{"compound": "Sr2Pd4Zn3Al", "space_group": "P-4m2", "system": "neutral Zn vacancy (5-fold site), 30-atom cell, from the pure elements", "method": "DFT-r2SCAN", "formation energy [eV]": 1.28}
{"compound": "InRh7", "space_group": "No. 225", "system": "neutral rhodium monovacancy (V_Rh) (next to 2 In and 10 Rh), In-rich case, periodic cell with 32 atoms", "method": "MACE-MPA-0 (machine-learned potential)", "formation energy [eV]": 1.39}